DFT results

Within r²SCAN, PbBiFeTiO6 in Imm2 (-1.5% biaxial strain in the (100) plane, other dimensions held) is found to have a m_h* (harmonic average over directions) of 0.512 m₀, a largest local spin magnetic moment μ_spin of 4.020 μ_B, a ΔE vs. the undeformed cell of 4.971 meV atom⁻¹ and an average in-plane stress (tensile positive) of -3.609 GPa. Within GGA-PBE, SrRu2PbO6 in P4/mmm (at a pressure of 2 GPa) is found to have a D(E) averaged from about 0.2 eV below to about 0.2 eV above E_F of 0.965 states/eV per atom.